Calculations on Nb on Hf's site next to Y on Hf's site in monoclinic HfO2 in P21/c with HSE06 yield a total magnetic moment in charge state +1 of 1 μB, a total magnetic moment in charge state 0 of 0 μB, a total magnetic moment in charge state -1 of 1 μB and a total magnetic moment in charge state -2 of 2 μB.
Calculations on the vacancy-sulfur pair (V<sub>O</sub>–S<sub>O</sub>) in alpha-quartz silica with HSE06 (remark: S_O–v_O(-2) has rearranged away from the named sites; the host may rearrange around S_O–v_O(-2)) yield a total magnetic moment in charge state -2 of 0 μB.
With HSE06, we obtain for the oxygen-beryllium pair (O<sub>As</sub>–Be<sub>Ga</sub>) in ZB gallium arsenide (remark: the host may rearrange around Be_Ga–O_As(-2)) a total magnetic moment in charge state -2 of 0 μB.
With HSE06, we obtain for a substitutional sulfur impurity (S<sub>Si</sub>) in silicon-I a total magnetic moment in charge state +2 of 0 μB, a total magnetic moment in charge state +1 of 1 μB and a total magnetic moment in charge state 0 of 0 μB.
With HSE06, we obtain for the sodium-nitrogen pair (Na<sub>Mg</sub>–N<sub>O</sub>) in rock-salt magnesium oxide a total magnetic moment in charge state +3 of 1 μB, a total magnetic moment in charge state 0 of 2 μB, a total magnetic moment in charge state -1 of 1 μB and a total magnetic moment in charge state -2 of 0 μB.
Calculations on Li on Ga's site next to Li on Ga's site in beta-Ga2O3 in C2/m with HSE06 yield a total magnetic moment in charge state 0 of 0 μB, a total magnetic moment in charge state -1 of 1 μB and a total magnetic moment in charge state -3 of 1 μB.
With HSE06, we obtain for the hydrogen-magnesium pair (H<sub>i</sub>–Mg<sub>B</sub>) in cubic boron nitride in F-43m a total magnetic moment in charge state +1 of 1 μB, a total magnetic moment in charge state 0 of 0 μB and a total magnetic moment in charge state -2 of 0 μB.
With HSE06, we obtain for the titanium-silicon pair (Ti<sub>Zr</sub>–Si<sub>Zr</sub>) in monoclinic zirconia in P2<sub>1</sub>/c (remark: the host may rearrange around Si_Zr–Ti_Zr(+3); another spin is within 0.1 eV) a total magnetic moment in charge state +3 of 3 μB.